* hexagonal silicon carbide (SiC) (P6_3mc), substitutional N on the C site at the Si core of the basal 30° Shockley partial dislocation, 4H polytype, Burgers vector 1/3⟨1-100⟩, line along ⟨11-20⟩, glide plane (0001), core structure: glide set, with its core atoms paired along the line, one defect per 12.3 Å of line: HSE06 on r2SCAN geometries (remark: the same calculation in r2SCAN missed its lab check in Si) dislocation binding energy of the defect with charge +1, positive if attractive 0.25 eV